crystal, case, method, remark, isotropic hf interaction constant a of ⁶⁹Ga [MHz], ⁶⁹Ga anisotropic hyperfine parameter b (A∥ = a + 2b) [MHz]
gallium nitride (GaN), "Ga-on-N antisite defect (Ga_N), charge +1, spin 3/2, about C3v symmetry, nucleus: Ga with 3 N at 1.92 Å and 1 Ga at 2.34 Å, 2.34 Å from the atom with the most spin", DD-PBE0 on HSE06 geometries, the isotropic part lacks core polarization, 54.5, 23.7